We ran PET-OMat-S+D3(BJ) (machine-learned potential) on Sb-site Sn (site 3 of 6) in InGa2Sb3 (#156) (1 in 18) and found that its substitution energy E_sub is 0.3 eV.

We ran r2SCAN on Ta substituting for Mo in MoP (P3m1) (1 in 18) and found that its substitution energy E_sub is -0.4 eV.

We ran LDA on Ge substituting for C (site 1 of 2) in Y2C3N6 (C2/m) (1 in 9) (remark: doubtful: it includes the strain energy of another functional's geometry) and found that its substitution energy E_sub is 2.4 eV.

We ran PBEsol on Pt-site Ag in PtPd2Al (#140) (1 in 8) and found that its substitution energy E_sub is 0.6 eV.

We ran mBEEF on Ge-site Al in Sc2GeTe4 (#12) (1 in 5) (remark: doubtful: it includes the strain energy of another functional's geometry) and found that its substitution energy E_sub is -0.2 eV.

We ran r2SCAN on Ta-site Nb (14-fold site) in Zr2Ta3Ge4 (#14) (1 in 12) and found that its substitution energy E_sub is -0.3 eV.

When Mn-site Au in Mg2MnO3 (#71) (1 in 6) is calculated with r2SCAN, the substitution energy E_sub is 4.9 eV.

When Au substituting for Ru in La3Ru (Pnma) (1 in 8) is calculated with r2SCAN+rVV10, the substitution energy E_sub is -0.9 eV.

We ran PET-OMat-S+D3(BJ) (machine-learned potential) on Si-site Bi in Ba2CuSi2O7 (#113) (1 in 8) and found that its substitution energy E_sub is 7.5 eV.

We ran rMS-RPBEl on Ni-site Be in fluorite-type NiSi2 (1 in 8) and found that its substitution energy E_sub is 2.1 eV.

When Na substituting for Nb in Nb4N5 (I4/m) (1 in 16) is calculated with PBEsol, the substitution energy E_sub is 3.0 eV.

When Pd-site Cu in ZrPdIn5 (#123) (1 in 4) is calculated with HSE06, the substitution energy E_sub is 1.8 eV.